Formula & Symmetry & Case & Method & Result \\
\hline
GeS & - & 2D sheet, both in-plane lattice constants changed by +2.4% & HSE06@PBE & theoretical smallest direct gap 2.149 eV \\
orthorhombic GeSb₂Se₂Te₂ & Imm2, orthorhombic & pressurized to 1 GPa & DFT (PBEsol) & longest distance from Sb to its first shell of neighbours 3.184 Å; change in volume -2.340 % \\